When zirconium sulfide (ZrS2) (space group R-3m) (-3% equibiaxial strain in (0001)) is calculated with evGW0@r2SCAN, the computed min. direct gap is 2.758 eV.
We ran HSE06 on Ca2AgO6I (space group R3) (+4.5% uniaxial strain along [1-100], other dimensions held) and found that its computed min. direct gap is 2.935 eV.
When mercury cadmium zinc telluride (HgCd3ZnTe5) (space group R3m) is calculated with LDA (remark: doubtful: the gap is so narrow that the bands may be crossed or inverted), the computed min. direct gap is 0.036 eV.
When Ba2SrSeO6 (space group Fm-3m) is calculated with DD-RSH-CAM, the computed min. direct gap is 6.337 eV.
When sodium strontium antimonide (NaSrSb) (space group F-43m) (constrained to the NaSrAs lattice) is calculated with LDA, the computed min. direct gap is 1.623 eV.
We ran rev-vdW-DF2 on Tl2Li2STe3 (space group C2) (+1% equibiaxial strain in (001)) and found that its computed min. direct gap is 0.487 eV.
When scandium indium aluminum nitride (Sc2InAl2N5) (space group R-3m) (-3.6% equibiaxial strain in (0001)) is calculated with LDA, the computed min. direct gap is 1.253 eV.
When cesium lithium phosphide (CsLi2P) (space group R-3m) (constrained to the CsLi2As lattice) is calculated with rMGGAC, the computed min. direct gap is 1.559 eV.
We ran r²SCAN on RbKAuAs (space group Ama2) and found that its computed min. direct gap is 1.287 eV.
When BSeF (space group R3m) is calculated with r2SCAN+D3(BJ), the computed min. direct gap is 4.465 eV.
When Sn5SSe3Te (space group R3m) is calculated with r²SCAN, the computed min. direct gap is 0.292 eV.
When vanadium iridium germanide (VIrGe) (space group F-43m) (constrained to the VCoGe lattice) is calculated with HSE06, the computed min. direct gap is 2.192 eV.